With r2SCAN+rVV10, we obtain for NiPt2 [P-3m1] a mass per unit volume of 17.80 g/cc, a decomposition energy (negative if stable) of -16 meV/atom, a crystal binding energy relative to isolated atoms of 5.85 eV atom⁻¹ and an electronic DOS g(EF) of 0.48 per eV per atom.